Computed values

revTPSS run on iridium nickel silicide (IrNiSi4) (R-3m) finished: near-Fermi-level density of states (DOS, window half-width ≈ 0.2 eV) = 0.219 states/eV per atom
MACE-MPA-0 (machine-learned potential) run on MgK2GeS4 (I-42m) finished: second-order elastic constant C44 = 9.66 GPa, isotropic Poisson ratio (VRH) = 0.275, longitudinal sound speed in the polycrystalline material = 4.264 km/s, aggregate shear-wave velocity V_S = 2.377 km/s, Debye temperature (elastic) = 269.8 K
DFT (PBEsol) run on Y3Te2Se (P-3m1) finished: near-Fermi-level density of states (DOS, window half-width ≈ 0.2 eV) = 0.621 states/eV per atom
LAK run on TaMoSi4C6 (P3m1) finished: near-Fermi-level density of states (DOS, window half-width ≈ 0.4 eV) = 0.279 states/eV per atom